Computed values

According to r2SCAN meta-GGA, the (11-20) surface of La2NiCoO6 [R-3] has a surface energy of 1.28 J m-2.